{"compound": "CH3CH2I/Ru(0001) precovered with hfac at a density of 1.3 nm⁻²", "system": "1.59 nm² cell, hfac: hexafluoroacetylacetonate", "method": "optB88-vdW//rev-vdW-DF2", "remark": "the same calculation in rev-vdW-DF2 missed its lab check on clean surfaces", "adsorption energy (negative if bound) [eV]": -1.76}